According to DFT-r2SCAN, layered hexagonal (held flat) AlN with Zr on 6.25% of the cation sites and compensating vacancies on 2.08% of the cation sites (clamped to the wurtzite phase's (0001) plane at +1% biaxial strain, one quasi-random Al44Zr3N48 cell) (remark: not checked against measurements) has an a of 3.184 Å and a lattice constant c of 4.398 Å. At the r2SCAN+rVV10//rev-vdW-DF2 level, the reaction Mo(NH3)(CO)6* → Mo(CO)6* + NH3* on Mo/N-terminated β-Mo2N(001) (remark: the same calculation in rev-vdW-DF2 missed its lab check; only an estimate, as no saddle converged) shows an activation energy from the adsorbed reactant of 0.65 eV. At the HISS level, a N_B center in c-boron nitride (total magnetic moment 1 μB for q = -1 and 0 μB for q = -2, metastable configuration at q = -1) shows a mass-weighted structural difference ΔQ = (Σ mi ΔR_i²)^½ between charge states -1 and -2 of 0.94 amu^½ Å and a maximum atomic displacement between charge states -1 and -2 of 0.15 Å. At the optB88-vdW//rev-vdW-DF2 level, the reaction Hf(N(CH3)2)(NH3)(Cp)* → Hf(HN(CH3)2)(NH2)(Cp)* on Hf/N-terminated HfN(100) (remark: the same calculation in rev-vdW-DF2 missed its lab check; only an estimate, as no saddle converged) shows an activation energy from the adsorbed reactant of 1.36 eV. At the B2GP-PLYP-D3(BJ)//ωB97X-D3(BJ) level, the gas-phase dissociative electron attachment e⁻ + VCl3(NEt2) → VCl2(NEt2) + Cl⁻ (remark: not checked against measurements; spin-contaminated; a structure keeps a stray imaginary mode) shows a minimum energy thermochemically required for the reaction at 0 K of -0.76 eV. At the DFT-r2SCAN level, wurtzite CdS (P63mc) with In on 2.78% of the Cd sites (5.5×10²⁰ cm⁻³) (periodic array of neutral dopants, at the undoped r2SCAN+rVV10 lattice) (remark: not checked against measurements) shows an average relative change in lattice parameter for an unconstrained cell of 0.170 %, an eigenstrain along the c axis of 0.275 %, a strain normal to the c axis if the cell were allowed to relax of 0.117 %, a ratio of linear lattice strain to dopant concentration, ε/N of 3.06 Å3 and a theoretical energy gap change attributable purely to doping-induced lattice strain of -0.016 eV. According to r2SCAN on r2SCAN+rVV10 geometries, hexagonal 2H-WSe₂ (P63/mmc) with Se sites 2.08% occupied by P (6.7×10²⁰ dopants/cm³) (layered bulk crystal, periodic neutral dopants, pristine r2SCAN+rVV10 cell, no SOC) (remark: the same calculation in HSE06 missed its lab check) has a theoretical change in Eg on adding as many holes to the undoped host in jellium of 0.008 eV. According to HSE06 on r2SCAN geometries, a Ga atom (neighbours O at 1.87, 1.94, 1.99, 2.02 and 2.07 Å; nearest metal Ga at 2.86 Å; 1.95 Å from the defect) at an O vacancy with one H 2.5 Å away (charge 0; as H on metal; the missing O was bonded to 1 In and 3 Ga; the metals nearest to the vacant site are Ga at 1.8 Å, Ga at 2.0 Å, Ga at 2.3 Å, In at 2.6 Å and Ga at 3.2 Å) in In-Ga-O in the amorphous phase (In:Ga at. ratio 1:2) (remark: a learned potential made the glass; this form is never the stable one in HSE06) has a s contribution to the local spin moment in the PAW sphere of 0.011 electrons, a p contribution to the atom's net spin in its projector augmented-wave (PAW) sphere of 0.017 electrons and a d spin density integrated over the atom's PAW sphere of 0.009 electrons. At the PBE0-D3(BJ)/SMD//B3LYP-D4 level, the aqueous-phase hydrolysis of the In-As linkage by H₃O⁺ in the In(OH)₂(H₂O)-AsH₂ cluster representing InAs (no explicit water beyond the model, etchant concentration 1 mol·L⁻¹, hydrolysis mechanism) (remark: this method missed its lab check; the metal has fewer neighbors than in many solids, so may react far more easily than its film; the metal may hold too few waters; with so few waters the barrier may be far off; ωB97M-V's barriers on metals are below measured ones) shows a Gibbs free energy barrier at 25 °C (largest rise from the reactants or any preceding minimum) of 107.0 kJ/mol and a log10 of the Eyring rate constant per bond (s⁻¹) at 25 °C and 1 M etchant of -6.0. According to r2SCAN+rVV10, the etch step (*Ge)(*Si)GeCl2 + Cl(g) → (*Ge)GeCl3 + *Si• (Cl• breaking the Ge-Si back bond, from the Ge side; once the site has reacted with 1 Cl2) on Si₀.₅Ge₀.₅(100)-(2×1), with one Cl on each dimer atom (at a site where one Ge atom starts bonded to Cl at 2.18, Cl at 2.27, Si at 2.44, Ge at 2.53 Å, 1.22 nm² cell) (remark: includes the strain of a crowded layer; one random arrangement of the alloy; the saddle may be that of another motion) has a zero-point energy correction to the activation barrier, relative to the adsorbed state of 0.00 eV. According to HSE06-D3(BJ)//r2SCAN+rVV10, the etch step *Ga + *NH2 + HF(g) → *Ga-F + NH3(g) (HF turning NH2 into NH3; once the site has reacted with 1 HF) on (10-10) surface of GaN with one NH₂ bonded to each outermost gallium atom and one H to each outermost nitrogen atom (A_cell = 0.99 nm²) (remark: not checked against measurements) has an energy change on adsorption of the intact reactant (negative if bound) of -0.65 eV, an energy of the separated products relative to the separated reactants of -0.33 eV, an E(separated products) − E(separated reactants) at the best site found of -0.71 eV and a reaction energy from separated reactants to adsorbed products of -0.62 eV. At the DFT-r2SCAN level, a free-standing 2.95 nm thick (001) film of tetragonal NbAs (niobium arsenide) (I4₁md) (20 atomic layers, unlike faces with the top one Nb-terminated, with 8.3 H atoms/nm² adsorbed in an ordered layer on the top face, in a competing nonmagnetic state) (remark: its moments are unsure; functionals differ widely on its moments; not relaxed again in its lowest spin state; the magnetic state may be spurious) shows a total energy per 21-atom cell referenced to the spin configuration whose moments reach 0.43 μB and add up to 0.5 μB of 0.008 eV. According to binary-encounter-Bethe (BEB) theory on Hartree-Fock orbitals with an ωB97M-V threshold, gaseous In(allyl)2 (name: bis(allyl)indium) (remark: this method missed its lab check) has a σ_max (total electron-impact ionization) of 19.6 Å². According to r2SCAN+rVV10, NH2 adsorbed on Pt(111), with a quarter layer of O in fcc hollows (2×2) (coverage 0.94 per nm², intact) has a min. d(N–Pt), adsorbate N to surface Pt of 2.05 Å and a maximum change in N–H bond length upon adsorption of -0.011 Å. At the r2SCAN+rVV10 level, one H2O molecule in vitreous As₂Se₃ (at rest in the deepest energy well of a single cell, centered 2.77 Å from the closest atom of the undisturbed matrix, with a closest contact of 2.38 Å between H and Se) (remark: a learned potential made the glass) shows an ω_harm of the guest (highest mode, fixed host) of 3700 cm-1, an ω_harm of the guest (2nd highest mode, fixed host) of 3500 cm-1, a 3rd highest harmonic vibrational wavenumber of the guest in the rigid glass of 1550 cm-1, a 4th highest harmonic frequency of the guest (host atoms fixed) of 540 cm-1, a 5th highest harmonic frequency of the guest (host atoms fixed) of 420 cm-1 and a 6th highest harmonic frequency of the guest (host atoms fixed) of 260 cm-1. At the r2SCAN+rVV10 level, GaEt3 adsorbed on fluorinated bixbyite In2O3(111), with 3.4 bridging F per nm² (coverage 0.56 per nm², reacted: split into GaC4H10 (on F and O) and C2H5 (on O), 1 Ga-C bond opened) (remark: not checked against measurements; electrons probably enter the slab's conduction band, so it's sensitive to the cell and method; other products may be lower) shows an energy change on reactive adsorption of the gas-phase molecule (negative if exothermic) of -2.15 eV.